DFT results

HSE06@PBE run on YCl3 (P63/m), -1.6% strain applied along the [0001] axis finished: calculated band gap Eg = 5.36 eV